[GLLB-SC] MgHgS2 (space group Pmc2_1, #26): electron effective mass = 0.23 m_e